crystal, space group, case, theory, ΔE vs. the undeformed cell [meV atom⁻¹], average in-plane stress (σ_xx + σ_yy)/2 (tensile > 0) [GPa]
orthorhombic CrO3, Ama2, (010) plane strained biaxially by +1.6%, PET-MAD-S 1.6+D3(BJ) (machine-learned potential), 1.274, 0.886